{"formula": "interstitial Cu in amorphous Zr₂Al₂O₇", "case": "charge state +1, E_F at midgap, averaged over the lowest-energy site of each cell", "xc": "DD-PBE0 on r2SCAN geometries", "remark": "not checked against measurements; a learned potential made the glass; the glass settled further in some cells", "solution energy (against a free Cu atom) [eV]": -2.40}
{"formula": "amorphous SiO2 with one OH group to six Si (modelled as Si36O75H6)", "case": "one H2 molecule, at one cell's lowest site, centred 3.14 Å from the nearest atom of the undisturbed glass, closest contact H to O 2.93 Å", "xc": "r2SCAN on r2SCAN+rVV10 geometries", "remark": "not checked against measurements; the glass is a bond-switching model", "solution energy (from the free gas, negative if bound) [eV]": -0.05}
{"formula": "a-Si₄O₅N₂", "case": "one HF molecule, deepest energy well in a single cell, centered 2.52 Å from the closest atom of the undisturbed matrix, with a closest contact of 1.62 Å between H and O", "xc": "rev-vdW-DF2 on r2SCAN+rVV10 geometries", "remark": "not checked against measurements; a learned potential made the glass; for the intact gas, which may also react with the glass", "solution energy (from the free gas, negative if bound) [eV]": -0.55}
{"formula": "hexagonal Ti₃SiC₂", "sg": "#194", "case": "substitutional aluminum impurity at the silicon site", "xc": "optB86b-vdW on r2SCAN geometries", "remark": "not checked against measurements", "solution energy (against bulk Al and bulk Si) [eV]": 0.36}
{"formula": "interstitial Sn in amorphous SiO₂", "case": "charge state +2, E_F at midgap, averaged over the lowest-energy site of each cell", "xc": "PBEsol on r2SCAN geometries", "remark": "not checked against measurements; a learned potential made the glass", "solution energy (against bulk Sn) [eV]": 2.73, "solution energy (against a free Sn atom) [eV]": -0.84}
{"formula": "cubic Al₃Sc", "sg": "#221", "case": "substitutional tungsten impurity at the scandium site, chemical-potential range limited by precipitation of the pure elements or by vacancies forming spontaneously, without other compounds as competing phases", "xc": "r²SCAN", "remark": "not checked against measurements", "solution energy (Al-rich, W from bulk W) [eV]": 0.37, "solution energy (Sc-rich, W from bulk W) [eV]": 2.33}
{"formula": "organosilicate glass (SiCOH) with one methyl group to three Si (modelled as Si30C10O55H30)", "case": "one H2O molecule, at one cell's lowest site, centred 2.47 Å from the nearest atom of the undisturbed glass, closest contact H to O 1.90 Å", "xc": "PBE0-D3(BJ) on r2SCAN+rVV10 geometries", "remark": "not checked against measurements; the glass is a bond-switching model", "solution energy (from the free gas, negative if bound) [eV]": -0.41}
{"formula": "amorphous SiOCN containing 11 atomic percent hydrogen (modeled as Si₄₀O₄₀N₁₈C₁₀H₁₄)", "case": "one Kr atom, deepest energy well in a single cell, centered 2.8 Å from the closest atom of the undisturbed matrix, with a closest contact of 2.80 Å between Kr and H", "xc": "rev-vdW-DF2 on r2SCAN+rVV10 geometries", "remark": "not checked against measurements; the glass is a bond-switching model", "solution energy (from the free gas, negative if bound) [eV]": -0.32}
{"formula": "amorphous Si₃₆F₈O₆₈ representing fluorosilicate glass (SiOF) with 7 at.% F", "case": "one Cl2 molecule, deepest energy well in a single cell, centered 2.72 Å from the closest atom of the undisturbed matrix, with a closest contact of 2.97 Å between Cl and O", "xc": "PBE0-D3(BJ) on r2SCAN+rVV10 geometries", "remark": "not checked against measurements; the glass is a bond-switching model", "solution energy (from the free gas, negative if bound) [eV]": -0.43}
{"formula": "orthorhombic TiSi₂", "sg": "#70", "case": "substitutional rhodium impurity at the titanium site", "xc": "RPBE on r2SCAN geometries", "remark": "not checked against measurements", "solution energy (against bulk Rh and bulk Ti) [eV]": 0.55}
{"formula": "amorphous silicon oxycarbide with 9% C and no H (modelled as Si42C10O64)", "case": "one H2 molecule, at one cell's lowest site, centred 3 Å from the nearest atom of the undisturbed glass, closest contacts H to O 2.71 Å and H to O 2.94 Å", "xc": "r2SCAN+rVV10", "remark": "not checked against measurements; the glass is a bond-switching model", "solution energy (from the free gas, negative if bound) [eV]": -0.13, "zero-point correction to the solution energy [eV]": 0.06}
{"formula": "an extra Al atom in amorphous In2O3", "case": "charge +3, Fermi level at mid-gap, mean over cells' lowest sites", "xc": "r2SCAN+rVV10 on r2SCAN geometries", "remark": "not checked against measurements; a learned potential made the glass", "solution energy (against bulk Al) [eV]": -7.56, "solution energy (against a free Al atom) [eV]": -11.29}
{"formula": "cubic Ta", "sg": "#229", "case": "hydrogen at an interstitial site, ground-state configuration, H adjacent to 4 Ta, H₂ gas as the H reservoir", "xc": "PBEsol on rescaled r2SCAN geometries", "solution energy (without zero-point energy) [eV]": -0.51, "solution energy (with zero-point energy from r2SCAN) [eV]": -0.40}
{"formula": "cubic Cu", "sg": "#225", "case": "substitutional ruthenium impurity", "xc": "optB86b-vdW on r2SCAN geometries", "remark": "not checked against measurements", "solution energy (against bulk Ru) [eV]": 1.04}
{"formula": "PSG with a cation fraction P/(P + Si) of 1/9 (model Si₃₂P₄O₇₄)", "case": "one CO2 molecule, deepest energy well in a single cell, centered 2.7 Å from the closest atom of the undisturbed matrix, with a closest contact of 2.86 Å between C and O", "xc": "rev-vdW-DF2 on r2SCAN+rVV10 geometries", "remark": "not checked against measurements; the glass is a bond-switching model; bonds of the glass change", "solution energy (from the free gas, negative if bound) [eV]": -0.32}
{"formula": "Ni3Al", "sg": "Pm-3m", "case": "H trapped at a vacancy of Ni, H next to 5 Ni, including the vacancy's formation, H taken from H2 gas, removed Ni referred to the pure element", "xc": "PBEsol on rescaled r2SCAN geometries", "remark": "not checked against measurements; run without spin, though r2SCAN would give the crystal moments", "solution energy (without zero-point energy) [eV]": 0.82, "solution energy (with zero-point energy from r2SCAN) [eV]": 0.85}
{"formula": "IrSi", "sg": "Pnma", "case": "interstitial C, most stable site, C next to 3 Ir and 2 Si, C taken from diamond", "xc": "r2SCAN+rVV10 on rescaled r2SCAN geometries", "remark": "not checked against measurements", "solution energy (without zero-point energy) [eV]": 2.57}
{"formula": "hydrogenated amorphous silicon carbonitride (SiCN:H) with 21% H (modelled as Si46N32C26H28)", "case": "one NH3 molecule, at one cell's lowest site, centred 1.57 Å from the nearest atom of the undisturbed glass, closest contact H to H 1.62 Å", "xc": "rev-vdW-DF2 on r2SCAN+rVV10 geometries", "remark": "not checked against measurements; the glass is a bond-switching model; bonds of the glass change; for the intact gas, which may also react with the glass", "solution energy (from the free gas, negative if bound) [eV]": -0.27}
{"formula": "cubic ZrN", "sg": "#225", "case": "substitutional tin impurity at the nitrogen site", "xc": "r²SCAN", "remark": "not checked against measurements", "solution energy (against bulk Sn and N2) [eV]": 10.19}
{"formula": "hexagonal Zr", "sg": "#194", "case": "bound vacancy–hydrogen pair, hydrogen uptake from gaseous H₂ at a site bordered by 3 Zr, counting the cost of creating the vacancy", "xc": "r2SCAN+rVV10 on rescaled r2SCAN geometries", "remark": "not checked against measurements", "solution energy (without zero-point energy) [eV]": 1.53, "solution energy (with zero-point energy from r2SCAN) [eV]": 1.58}
{"formula": "cubic RuAl", "sg": "#221", "case": "substitutional gold impurity at the ruthenium site, chemical-potential range limited by precipitation of the pure elements or by vacancies forming spontaneously, without other compounds as competing phases", "xc": "optB86b-vdW on r2SCAN geometries", "remark": "not checked against measurements", "solution energy (Ru-rich, Au from bulk Au) [eV]": -0.22, "solution energy (Al-rich, Au from bulk Au) [eV]": -1.48}
{"formula": "tetragonal MoSi₂", "sg": "#139", "case": "substitutional lithium impurity at the molybdenum site", "xc": "RPBE on r2SCAN geometries", "remark": "not checked against measurements; may not be converged with the cell's size", "solution energy (against bulk Li and bulk Mo) [eV]": 2.59}
{"formula": "hydrogenated amorphous carbon (a-C:H) with 36% H (modelled as C96H54)", "case": "one CO molecule, at one cell's lowest site, centred 2.9 Å from the nearest atom of the undisturbed glass, closest contact C to H 2.68 Å", "xc": "PBE0-D3(BJ) on r2SCAN+rVV10 geometries", "remark": "not checked against measurements; the glass is a bond-switching model; for the intact gas, which may also react with the glass", "solution energy (from the free gas, negative if bound) [eV]": -0.37}
{"formula": "tetragonal TiAl₃", "sg": "#139", "case": "substitutional tantalum impurity at the aluminum site, most favorable crystallographically distinct site, rich conditions limited only by the pure elements or spontaneous vacancies, no other intermetallics or compounds included", "xc": "optB86b-vdW on r2SCAN geometries", "remark": "not checked against measurements", "solution energy (Ti-rich, Ta from bulk Ta) [eV]": 0.17, "solution energy (Al-rich, Ta from bulk Ta) [eV]": 0.71}